Crystal & Case & Method & Remark & Defect formation energy of the vacancy (chemical potential from N$_{2}$ at 0 K, no correction applied) [eV] \\
\hline
TiN/Al$_{0.67}$Sc$_{0.33}$N/TiN stack in short circuit ((0001)-oriented wurtzite film, Ti-terminated (111) electrodes) & 8 cation planes thick, ordered alloy with zigzag chains of the rarer cation, rock-salt TiN strained to fit the film, abrupt single-domain model, polarized from bottom to top, with one N vacancy in the layer of cation plane 7 from the bottom, one per 55 Å², neutral cell & PBEsol with a finer k-mesh on r2SCAN+rVV10 geometries & not checked against measurements; the electrode is strained by up to 5.6% & 3.91 \\
short-circuited metal-insulator-metal stack (metal: W(110), insulator: wurtzite AlN(0001)) & 8 cation planes thick, bcc W strained to fit the film, abrupt single-domain model, polarized from bottom to top, with one N vacancy in the layer of cation plane 2 from the bottom, one per 42 Å², neutral cell & PBEsol with a finer k-mesh on r2SCAN+rVV10 geometries & not checked against measurements & 4.65 \\